formula  space group  system  theory  remark  result
CuYMg  Pbcm  Au(Mg), 1 in every 8 substituted  DFT (r2SCAN)  -  density of states within about 0.4 eV of the Fermi level 0.629 states/eV per atom
Be2LiNaAs2(11-20) surface  P-3m1  5.7 Å slab  sX-LDA  -  ionization energy 5.00 eV
GaFrS2(001) surface  C2/c  10.9 Å slab  hybrid DFT (HSE06)  -  surface energy 0.37 J/m2
Hg2Cd3Se2Te3  Cm  Bi(Te) (next to 4 Cd), 1 in every 9 substituted  DFT-PBEsol  -  substitution energy 1.76 eV
Ga4V2Sc  I4/mmm  neutral Ga(V), 28 atoms per supercell  DFT (r2SCAN)  doubtful  mean outward shift of the defect site's first shell of neighbours 0.037 Å; largest shift of a host atom 0.065 Å
MoWSiGe3  Amm2  -  revTPSS  -  density of states within about 0.4 eV of the Fermi level 0.208 states/eV per atom
W7Ti  P-4m2  Zr(Ti), 1 in every 4 substituted  hybrid DFT (HSE06)  -  density of states within about 0.4 eV of the Fermi level 0.520 states/eV per atom
c-Hf3N4  -  Na(Hf), 1 in every 12 substituted  DFT (r2SCAN)  -  lattice constant a 6.729 Å; mean distance from the doped site to its 8 nearest neighbours 2.599 Å; change in volume per atom 1.016 %
Cu3Au(100) surface  I4/mmm  3.7 Å slab  OFR2  -  density of states within about 0.2 eV of the Fermi level 0.348 states/eV per atom
Al2Ga5InAs8  C2  -  r2SCAN+rVV10  -  volume 23.2 Å³/atom
Pt2Rb8AsP3  Cm  -  DFT (r2SCAN)  -  density 3.825 g/cm³; mean distance to the nearest neighbour 2.963 Å; lattice constant a 18.61 Å; lattice constant b 5.832 Å; lattice constant c 10.10 Å; β of the conventional cell 100.4 °
TiNb3C2Ge2(11-20) surface  P3m1  6.3 Å slab  HSE12s  -  density of states within about 0.2 eV of the Fermi level 0.337 states/eV per atom